Calculated properties

Crystal; System; Functional; Remark; Result
amorphous InGaZnO4 with a surface OH density of 6.9 nm⁻²; "surface Ga atom (bonded to H and 3 O; 1.0 Å below the adsorbate-free surface's top heavy atom) beside reacted SiH(NMe2)3 (split into C6H18N3Si (on O) and H (on Ga)), adsorbed at a surface density of 0.86 × 10¹⁴ per cm²"; HSE06 ΔSCF on r2SCAN+rVV10 geometries; "its lab check passed, but had no case like this; one small patch, and a learned potential made the glass; the surface is metastable, as it has a lower form; other products may be lower"; Ga 2p3/2 relative binding energy (substrate line set to zero) 0.20 eV
Mo(NtBu)2(NMe2)2 adsorbed on amorphous SiO2 with 4.1 OH per nm²; coverage 0.34 per nm², intact; rev-vdW-DF2//r2SCAN+rVV10; "the same calculation in r2SCAN+rVV10 missed its lab check; one small patch, and a learned potential made the glass; the surface is metastable, as it has a lower form; at best metastable, as a reacted form is lower in r2SCAN+rVV10"; adsorption energy (negative if bound) -1.21 eV